compound, space group, theory, remark, result
Sn2Ni, "Cmce, No. 64", r²SCAN, -, volume per atom 19.5 A^3/atom
Pd3Na2RbP2(0001) surface, "R-3m, No. 166", RPBE, relaxed again to a volume 8% larger than its try's, energy of hydrogen adsorption with the revised Perdew–Burke–Ernzerhof (RPBE) functional -0.07 eV
ScRbTe2(201) surface, "I4/mcm, No. 140", r2SCAN+rVV10, -, surface energy 0.35 J/m2
calcium thorium phosphate (CaTh(PO4)2), "Pc, No. 7", r²SCAN, -, volume per atom 12.1 A^3/atom